Computed values

Al5GaP3As3 (space group Pm, No. 6), neutral H in an interstitial position, simulation box of 24 atoms by r²SCAN -> maximum displacement of a host atom from its unrelaxed position 0.514 Å
TeI4 (space group P-1, No. 2), neutral Li in an interstitial position, simulation box of 30 atoms by rVV10 -> maximum displacement of a host atom from its unrelaxed position 0.149 Å
ZrSc2Ba3O9 (space group P-3m1, No. 164), neutral O self-interstitial, simulation box of 30 atoms by r²SCAN -> maximum displacement of a host atom from its unrelaxed position 0.619 Å
Ag3CuIn8 (space group P422), neutral Ag interstitial, 24-atom cell by r²SCAN -> maximum displacement of a host atom from its unrelaxed position 0.859 Å
Ga2AuPt (space group P-3m1, No. 164), neutral H in an interstitial position, simulation box of 36 atoms by r²SCAN -> maximum displacement of a host atom from its unrelaxed position 0.269 Å
ZrLi2Na2O4 (space group C2/m, No. 12), neutral Li self-interstitial, simulation box of 27 atoms by r²SCAN -> maximum displacement of a host atom from its unrelaxed position 0.500 Å
InAu6Mg (space group P-6m2, No. 187), neutral O in an interstitial position, simulation box of 24 atoms by r²SCAN -> maximum displacement of a host atom from its unrelaxed position 0.409 Å
Pt2La3Si4 (space group C2/m, No. 12), neutral Si self-interstitial, simulation box of 27 atoms by r²SCAN -> maximum displacement of a host atom from its unrelaxed position 0.851 Å
GaPd7Ca2P3 (space group I-4m2, No. 119), neutral missing Pd atom (site 3 of 4), simulation box of 26 atoms by r²SCAN -> maximum displacement of a host atom from its unrelaxed position 0.351 Å
Co3Fe (space group P4/nmm, No. 129), neutral missing Co atom (next to 9 Co and 5 Fe), simulation box of 32 atoms by r²SCAN -> maximum displacement of a host atom from its unrelaxed position 0.057 Å
ordered AlAs0.2Sb0.8 (space group I-4, No. 82), neutral H in an interstitial position, simulation box of 40 atoms by r²SCAN -> maximum displacement of a host atom from its unrelaxed position 0.608 Å
BiLa4AsSe2 (space group P2/m, No. 10), neutral As self-interstitial, simulation box of 32 atoms by r²SCAN -> maximum displacement of a host atom from its unrelaxed position 0.352 Å
WZr3HfC5 (space group R3m, No. 160), neutral Hf antisite on the Zr site (site 2 of 3), simulation box of 30 atoms by r²SCAN (remark: doubtful: the cells may differ in a second way, such as a distortion that only some of them made, so their differences needn't come from the stated change) -> maximum displacement of a host atom from its unrelaxed position 0.101 Å
Ga2In5P6As (space group R3m, No. 160), neutral P self-interstitial, simulation box of 42 atoms by GGA-PBEsol -> maximum displacement of a host atom from its unrelaxed position 0.781 Å
BaAg2CuF8 (space group I-4), neutral Cu interstitial, 24-atom cell by r²SCAN -> maximum displacement of a host atom from its unrelaxed position 2.041 Å
Ti4P3 (space group I-43d), neutral Ti interstitial, 28-atom cell by r²SCAN -> maximum displacement of a host atom from its unrelaxed position 0.356 Å
ordered Ga0.875Al0.125P (space group Pm, No. 6), neutral H in an interstitial position, simulation box of 32 atoms by r²SCAN -> maximum displacement of a host atom from its unrelaxed position 0.527 Å
GdSF (space group P4/nmm, No. 129), neutral F self-interstitial, simulation box of 24 atoms by GGA-PBEsol -> maximum displacement of a host atom from its unrelaxed position 1.039 Å
ordered Sn0.1Si0.4Ge0.5 (space group R3m, No. 160), neutral Li in an interstitial position, simulation box of 30 atoms by r²SCAN -> maximum displacement of a host atom from its unrelaxed position 0.109 Å
Ga4Al2PAs5 (space group P1), neutral P interstitial, 24-atom cell by r²SCAN -> maximum displacement of a host atom from its unrelaxed position 1.214 Å
Ga3In3PSb5 (space group Cm, No. 8), neutral H in an interstitial position, simulation box of 36 atoms by r²SCAN -> maximum displacement of a host atom from its unrelaxed position 0.709 Å
VNCl4 (space group P-1, No. 2), neutral N self-interstitial, simulation box of 36 atoms by r²SCAN+D3(BJ) -> maximum displacement of a host atom from its unrelaxed position 3.018 Å
BeCs2O2 (space group C2/m, No. 12), neutral H in an interstitial position, simulation box of 30 atoms by r²SCAN -> maximum displacement of a host atom from its unrelaxed position 0.556 Å
CuPS (space group Pnma, No. 62), neutral Cu self-interstitial, simulation box of 24 atoms by r²SCAN -> maximum displacement of a host atom from its unrelaxed position 0.167 Å